DFT results

MgO3V2 in P-3m1, no. 164
functional: r2SCAN+U
largest atomic moment: 2.17 μB
magnetisation: 0.00 T
lead of parallel spins over the best other order: -288 meV per magnetic atom

B2FeO6Ti in P-31c, no. 163
functional: r2SCAN+U
largest atomic moment: 3.53 μB
magnetisation: 0.00 T
lead of parallel spins over the best other order: -1 meV per magnetic atom

F4FeNbO2 in C2/c, no. 15
functional: r2SCAN+U+rVV10
largest atomic moment: 4.04 μB
magnetisation: 0.00 T
lead of parallel spins over the best other order: -69 meV per magnetic atom

C2Fe2V3 in I4/mmm, no. 139
functional: PBEsol
remark: the magnetic order is undecided
largest atomic moment: 0.47 μB
magnetisation: 0.00 T
size of the spin polarisation at Fermi level: 0.00 %

Fe3BeSi2 in P-3m1
functional: r2SCAN
largest atomic moment: 0.56 μB
magnetisation: 0.19 T
size of the spin polarisation at Fermi level: 64 %
lead of parallel spins over the best other order: 14 meV per magnetic atom

Mn3CoSb5 in P63mc
functional: r2SCAN+rVV10
remark: the magnetic order is undecided
largest atomic moment: 3.81 μB
magnetisation: 0.00 T
size of the spin polarisation at Fermi level: 0.00 %
lead of parallel spins over the best other order: -2 meV per magnetic atom

Al2NbTi2 in Pmn21, no. 31
functional: r2SCAN
largest atomic moment: 0.43 μB
magnetisation: 0.00 T
size of the spin polarisation at Fermi level: 0.00 %
lead of parallel spins over the best other order: -5 meV per magnetic atom

Ir2Ni2S5 in I-4, no. 82
functional: r2SCAN+rVV10
remark: the magnetic order is undecided
largest atomic moment: 1.01 μB
magnetisation: 0.03 T
size of the spin polarisation at Fermi level: 1 %

HfMn4 in I4/m, no. 87
functional: r2SCAN
largest atomic moment: 3.55 μB
magnetisation: 0.00 T
size of the spin polarisation at Fermi level: 0.00 %
lead of parallel spins over the best other order: -41 meV per magnetic atom

Zn3Mn5O8 in I-43m
functional: r2SCAN+U
largest atomic moment: 4.02 μB
magnetisation: 0.00 T
lead of parallel spins over the best other order: -121 meV per magnetic atom

CrAgAl2 in P4mm
functional: r2SCAN
largest atomic moment: 3.03 μB
magnetisation: 0.00 T
size of the spin polarisation at Fermi level: 2 %

Ca2Gd2O5 in C2/m
functional: r2SCAN
remark: the magnetic order is undecided
largest atomic moment: 6.84 μB
magnetisation: 0.00 T
lead of parallel spins over the best other order: -3 meV per magnetic atom

LaS4V in P21/m, no. 11
functional: r2SCAN+rVV10
largest atomic moment: 1.67 μB
magnetisation: 0.00 T
lead of parallel spins over the best other order: -22 meV per magnetic atom

As12Ba3Co4Fe8K3 in Cmmm, no. 65
functional: r2SCAN
largest atomic moment: 2.83 μB
magnetisation: 0.00 T
size of the spin polarisation at Fermi level: 0.00 %

CoF4Se2Y2 in Pm, no. 6
functional: r2SCAN+rVV10
largest atomic moment: 2.25 μB
magnetisation: 0.00 T
lead of parallel spins over the best other order: -174 meV per magnetic atom

BaCuO2 in P42/mmc, no. 131
functional: r2SCAN+U
largest atomic moment: 0.51 μB
magnetisation: 0.00 T
lead of parallel spins over the best other order: -100 meV per magnetic atom